Calculated properties

With r2SCAN meta-GGA, we obtain for LaYIrZn [F-43m] an energy of formation of -0.56 eV/atom.
Calculations on Ta2NiB3 [Fmmm] with r2SCAN meta-GGA yield an energy of formation of -0.67 eV/atom.
With r2SCAN+rVV10, we obtain for RaSn3S4 [Pm, No. 6] an energy of formation of -0.95 eV/atom.
With r2SCAN meta-GGA, we obtain for Ta2Fe3Rh [P63/mmc] an energy of formation of -0.16 eV/atom.